1. tetragonal CrRh6Ga (P4/mmm): r2SCAN AFM ordering temperature (TN) 199 K, molecular-field ordering temperature 267 K, Curie-Weiss temperature θCW 191 K, magnon bandwidth 131 meV, maximum magnon velocity 13 km/s, spin-wave velocity along the slowest direction 10 km/s
2. cubic MnCoRhAl (F-43m): r2SCAN+SOC anisotropy constant K -0.93 MJ/m³, magnetocrystalline anisotropy energy -0.15 meV per magnetic atom
3. monoclinic NaC2O2 (P2_1/c), temperature: 300 K: r2SCAN four-phonon share of heat-carrying phonon scattering in per cent 15
4. Cs3BaHg2Cl9 (P-3m1): r2SCAN+rVV10 Vzz(Hg) 0.65 ×10²¹ V/m², electric field gradient asymmetry η at the mercury nucleus 0.00
5. Sr2MgMoO6 (I4/m): r2SCAN polaron binding energy E_pol (electron) 230 meV
6. cubic TaIr3(100) on top of monoclinic B4C(010): r2SCAN+rVV10 potential step due to the interface dipole 0.23 eV
7. cubic Bi12SiO20(100)/tetragonal Sr4As2O(001) heterostructure: r2SCAN+rVV10 with HSE06 band edges (remark: this method missed its lab check) CBM of Bi12SiO20 relative to Sr4As2O -1.29 eV
8. tetragonal Ti2CoAg (P4/mmm): r2SCAN+SOC local orbital moment on Ag for spin quantisation along the a axis -0.003 μB